Simulation summary

| Formula | Space group | Theory | Remark | ΔE$_{mix}$ vs. I4/mmm TiNi$_2$ and I4/mmm ZrNi$_2$ [meV per atom] |
|---|---|---|---|---|
| Ni$_8$TiZr$_3$ | Immm, no. 71 | PET-OMat-S (machine-learned potential) | doubtful: the cell and its end members may not have kept one structure | 9.762 |